Calculated properties

crystal  case  method  remark  result
bare Si(100), with buckled dimers (p(2×2))  Ta atom (in C8H24N4Ta; bonded to 4 N, and to Si of the surface) of reacted Ta(NMe2)5 (split into C6H18N3Ta (on Si) and 2 × C2H6N (on Si)), coverage 0.85 per nm²  r²SCAN on r²SCAN+rVV10 geometries  other products may be lower; less sure, as electrons probably drifted into a level that the hole pulls down  Bader charge of Ta (with the core hole, counting its charge) 1.67 e; adsorbate's gain of Bader electrons with the core hole (which overstates the charge transfer) 0.68
clean GaN(10-10) with adsorbed HfCl₄  associative (non-dissociative) adsorption at 1.01 nm⁻²  r²SCAN+rVV10  -  deformation energy of the surface 2.05 eV; deformation energy of the adsorbate 4.69 eV; interaction energy of the deformed adsorbate and surface -10.74 eV; nonlocal dispersion term of the adsorption energy -0.69 eV; zero-point energy change on adsorption 0.03 eV; highest harmonic wavenumber of the adsorbate 308 cm-1
CH₃C(O)₂CHC(CH₂)O(ads) → CH₃C(O)₂CHC(CH)O(ads) + H(ads) on the Ru(10-15) surface  -  rev-vdW-DF2  not checked against measurements  reaction energy (each species adsorbed separately) 0.42 eV
amorphous gallium-zinc oxide (1:2 Ga:Zn)  O atom (bonded to 3 Zn; 2.95 Å from the defect) at interstitial H (charge -1; as a hydroxyl; nearest metals Zn at 2.4 Å, Ga at 2.4 Å, Zn at 2.4 Å, Zn at 2.7 Å and Zn at 2.7 Å)  HSE06 on r²SCAN geometries  such values missed their lab check; a learned potential made the glass; metals trap two of the electrons, and in HSE06 such forms are almost never as stable as charge +1  quadrupole coupling C_Q of ¹⁷O 5.30 MHz